According to r2SCAN, ordered Mg0.5Zn0.5Au [I-4m2, No. 119] has a N(EF) of 0.19 per eV per atom.

According to r2SCAN, Pd6Cu2Ga [Fmmm, No. 69] has a N(EF) of 0.43 per eV per atom.

According to r2SCAN, MgZnMn4S8 [C2/m, No. 12] has a N(EF) of 0.072 per eV per atom.

According to r²SCAN+U, Ba2MnReO6 [Fm-3m] has a N(EF) of 0.33 per eV per atom.

According to r2SCAN, Sc3S4 [C2/m, No. 12] has a N(EF) of 0.30 per eV per atom.

According to r2SCAN, Sr4Pt9Al13 [P-6m2] has a N(EF) of 0.41 per eV per atom.

At the r2SCAN level, BaSr2Sn6 [P6/mmm, No. 191] shows a N(EF) of 0.42 per eV per atom.

At the r2SCAN level, EuMn2GeN [Cmcm, No. 63] shows a N(EF) of 0.57 per eV per atom.